{"formula": "tetragonal Ni3Al2", "sg": "P4/mmm", "xc": "PBEsol", "magnetic moment per atom [μ_B/atom]": 0.02}